## Zr₂CoGa₃ (space group P6₃/mmc, #194), (101̄0) slab, 13.5 Å thin film
r2SCAN results
γ_surf: 1.6 J/m^2

## ZrNbNiSi₂ (space group C2/m, #12), (0 0 1) slab, 8.2 Å thin film
PET-OMat-S (machine-learned potential) results
γ_surf: 1.9 J/m^2

## ScCoPdAl (space group F4̄3m, #216), (1 1 0) slab, 4.3 Å thin film
SevenNet-l3i5 (machine-learned potential) results
γ_surf: 1.3 J/m^2

## CaAs₂ (space group Pnma, #62), (0 0 1) slab, 5.2 Å thin film
r2SCAN+D3(BJ)+SOC results
remark: doubtful: it includes the strain energy of another functional's geometry
γ_surf: 0.9 J/m^2

## YAu (space group Cmcm), (100) surface, 11.1 Å film
TM results
remark: doubtful: it includes the strain energy of another functional's geometry
γ_surf: 1.4 J/m^2

## ScAg8Zn2 (space group C2/m), (110) surface, 11.9 Å film
r2SCAN+SOC results
remark: doubtful: it includes the strain energy of another functional's geometry
γ_surf: 1.3 J/m^2

## MgCdS₂ (space group R3m, #160), (112̄0) slab, 10.2 Å thin film
r2SCAN+D3(BJ)-ATM results
γ_surf: 0.7 J/m^2

## FeIrPt₆ (space group I4/mmm, #139), (1 0 0) slab, 9.6 Å thin film
HISS results
remark: doubtful: it includes the strain energy of another functional's geometry
γ_surf: 2.4 J/m^2

## MgZr₄Zn (space group P4/mmm, #123), (1 1 0) slab, 8.9 Å thin film
SevenNet-l3i5 (machine-learned potential) results
γ_surf: 1.0 J/m^2

## BaIr₂ (space group P4₃32, #212), (0 0 1) slab, 5.0 Å thin film
SevenNet-l3i5 (machine-learned potential) results
γ_surf: 1.3 J/m^2

## chromium diphosphide (CrP₂) (space group C2/m, #12), (1 0 0) slab, 14.1 Å thin film
r2SCAN results
γ_surf: 1.5 J/m^2

## Sr₃Bi₂O (space group Cmcm, #63), (1 1 0) slab, 3.8 Å thin film
r2SCAN+D3(BJ) results
γ_surf: 0.7 J/m^2

## SrNi₂In₂ (space group C2/m, #12), (1 1 0) slab, 11.4 Å thin film
LDA results
remark: doubtful: it includes the strain energy of another functional's geometry
γ_surf: 1.1 J/m^2

## V₃Ru₄Zn (space group R3̄m, #166), (112̄0) slab, 4.2 Å thin film
r2SCAN results
γ_surf: 2.6 J/m^2

## BaOsF₆ (space group R3̄, #148), (112̄0) slab, 11.2 Å thin film
r2SCAN results
γ_surf: 0.3 J/m^2

## Ga3Al2N2P3 (space group Cm), (010) surface, 3.6 Å film
r2SCAN+D4 results
γ_surf: 0.8 J/m^2

## InAl₂AsSb₂ (space group Imm2, #44), (0 1 0) slab, 12.9 Å thin film
SG4 results
remark: doubtful: it includes the strain energy of another functional's geometry
γ_surf: 0.6 J/m^2

## Nb5Mo4Al (space group P4/mmm), (110) surface, 6.9 Å film
PBEsol results
γ_surf: 2.7 J/m^2

## Ti₄In (space group Immm, #71), (0 1 0) slab, 7.8 Å thin film
PET-MAD-S 1.6 (machine-learned potential) results
γ_surf: 1.9 J/m^2

## α-lithium iodate, (101̄0) slab, 18.7 Å thin film
SevenNet-0 (machine-learned potential) results
γ_surf: 0.4 J/m^2

## Ti₄Al (space group Imma, #74), (1 0 0) slab, 6.6 Å thin film
HSE06 results
remark: doubtful: it includes the strain energy of another functional's geometry
γ_surf: 2.1 J/m^2

## Mg4PdAu2 (space group R-3m), (0001) surface, 21.9 Å film
r2SCAN results
γ_surf: 0.9 J/m^2

## Ta2MoO6 (space group P42/mnm), (001) surface, 4.3 Å film
PET-MAD-S 1.6 (machine-learned potential) results
γ_surf: 2.4 J/m^2

## HfCoSi (space group I4/mmm, #139), (1 0 0) slab, 7.4 Å thin film
MACE-MPA-0 (machine-learned potential) results
γ_surf: 2.3 J/m^2